Task: estimate the DFT-r2SCAN result for rhombohedral In2 Li2 Mg1 (space group R-3m).
Answer: total solar absorptance of a smooth, flat surface 29 %, quasi-static Q_LSPR (−ε1/ε2) at 300 nm 2.49, spectral reflectance at 300 nm 80 %, visible light transmission (VLT) at 10 nm film thickness 15 %, reflectance difference between polarizations at 300 nm 1 points and second-highest principal plasma energy divided by the highest 0.82

Q: What does r2SCAN+D4 give for orthorhombic Se3 Y2 (space group Cmcm)?
A: The calculated density is 5.35 g/cc and the E_hull (compound itself excluded from the hull) is 32 meV per atom.
When Se3 Y2 (Fddd) is measured, the density is 5.13 g/cm³.